Calculated properties

## BeHg3Se4 (I-42m, #121)
GW (G0W0@HSE06) results
calculated band gap: 1.06 eV

## Au14CuPt (Amm2, #38)
r²SCAN results
average Bader volume of Pt: 17.8 Å³
average Bader volume of Cu: 11.6 Å³
average Bader volume of Au: 17.4 Å³

## Ag2BaSiSeS3 (P1, #1)
r²SCAN results
formation energy: -1.03 eV per atom

## NiCo3As4 (Pm, #6)
r²SCAN results
net magnetic moment μ: 0.24 μB per atom

## CdTl4I6 (P4/mnc, #128)
r2SCAN+rVV10 results
centroid of the occupied I 5p PDOS (E_VBM = 0): -1.50 eV

## V2TaGe6 (C222, #21)
r²SCAN results
mean net atomic charge of Ta from Bader analysis: 1.00 e
mean net atomic charge of V from Bader analysis: 0.96 e
mean net atomic charge of Ge from Bader analysis: -0.49 e

## InRu2Mg2 (Cmmm, #65)
r²SCAN results
Ru 4d orbital occupancy per atom: 7.6
centre of gravity of the occupied Ru 4d states with respect to the Fermi energy: -2.22 eV
In 5s orbital occupancy per atom: 1.2
centre of gravity of the occupied In 5s states with respect to the Fermi energy: -5.89 eV
In 5p orbital occupancy per atom: 2.5
centre of gravity of the occupied In 5p states with respect to the Fermi energy: -2.90 eV

## Al3Ir2NiZr2Hf (Amm2, #38)
r²SCAN results
remark: metallic, and in good metals electrons carry most of the heat
K/G: 2.45
longitudinal speed of sound: 5.18 km s⁻¹
shear sound velocity: 2.66 km s⁻¹
average speed of sound: 2.98 km s⁻¹
Debye temp.: 347 K
lower limit of lattice thermal conductivity: 0.89 W m⁻¹ K⁻¹